Within r2SCAN+U, Ag1 O9 Pu2 Rb3 in P-3m1, #164 is found to have a number of 4p electrons per rubidium atom in filled states of 5.9, a rubidium 4p band centre (filled states only, valence band top at zero) of -9.06 eV, a number of 4d electrons per silver atom in filled states of 9.7, a silver 4d band centre (filled states only, valence band top at zero) of -1.82 eV, a number of 6d electrons per plutonium atom in filled states of 1.7 and a plutonium 6d band centre (filled states only, valence band top at zero) of -3.60 eV. B2 Ga1 Rh5 Y2 in P4/mbm, #127 was studied in DFT (r2SCAN), where its number of 4d electrons per yttrium atom in filled states equals 2.0, its occupied Y 4d band center relative to the Fermi level equals -3.26 eV, its number of 4d electrons per rhodium atom in filled states equals 8.2, its occupied Rh 4d band center relative to the Fermi level equals -2.98 eV, its number of 4s electrons per gallium atom in filled states equals 1.1 and its occupied Ga 4s band center relative to the Fermi level equals -7.11 eV. Within r2SCAN+U, F7 Mn6 O5 in P1, #1 is found to have a number of 3d electrons per manganese atom in filled states of 4.9, an occupied Mn 3d band center relative to the Fermi level of -4.22 eV, a number of 2p electrons per oxygen atom in filled states of 5.1, an occupied O 2p band center relative to the Fermi level of -3.85 eV, a number of 2p electrons per fluorine atom in filled states of 5.7 and an occupied F 2p band center relative to the Fermi level of -5.89 eV. AuAlS2 in Pccm was studied in r2SCAN+rVV10, where its number of 5d electrons per gold atom in filled states equals 9.6, its gold 5d band centre (filled states only, valence band top at zero) equals -3.65 eV, its number of 3p electrons per aluminum atom in filled states equals 1.6, its number of 3p electrons per sulfur atom in filled states equals 4.7 and its sulfur 3p band centre (filled states only, valence band top at zero) equals -4.08 eV. Within DFT (r2SCAN), Ga4 Ti3 Zn2 in C2/m, #12 is found to have a number of 4p electrons per gallium atom in filled states of 2.7 and an occupied Ga 4p band center relative to the Fermi level of -3.85 eV. Fe3 Mn2 Nb1 O24 P6 in R3, #146 was studied in r2SCAN+U, where its number of 3d electrons per manganese atom in filled states equals 5.1, its manganese 3d band centre (filled states only, valence band top at zero) equals -2.07 eV, its number of 3d electrons per iron atom in filled states equals 5.6, its iron 3d band centre (filled states only, valence band top at zero) equals -6.05 eV, its number of 4d electrons per niobium atom in filled states equals 2.5 and its niobium 4d band centre (filled states only, valence band top at zero) equals -5.43 eV. Within DFT (r2SCAN), Al3 Ce1 Pd2 in P6/mmm, #191 is found to have a number of 5d electrons per cerium atom in filled states of 2.3, an occupied Ce 5d band center relative to the Fermi level of -2.19 eV, a number of 4f electrons per cerium atom in filled states of 1.1, an occupied Ce 4f band center relative to the Fermi level of -0.35 eV, a number of 4d electrons per palladium atom in filled states of 9.3 and an occupied Pd 4d band center relative to the Fermi level of -3.64 eV. Within DFT (r2SCAN), C4 Hg1 N4 S4 Zn1 in I-4, #82 is found to have a number of 5d electrons per mercury atom in filled states of 10, a mercury 5d band centre (filled states only, valence band top at zero) of -5.76 eV, a number of 3d electrons per zinc atom in filled states of 9.9, a zinc 3d band centre (filled states only, valence band top at zero) of -5.04 eV, a number of 2p electrons per carbon atom in filled states of 2.1 and a carbon 2p band centre (filled states only, valence band top at zero) of -3.94 eV.